Simulation summary

When the gas-phase abstraction CuCl + GeH3 → Cu + GeH3Cl is calculated with ωB97X-D3(BJ), the Cu-Cl distance (reacting bond in the first reactant) is 2.08 Å, the Cu-Cl Mayer bond order (reacting bond in the first reactant) is 0.94 and the Hirshfeld charge on the Cu in the first reactant is 0.42 e.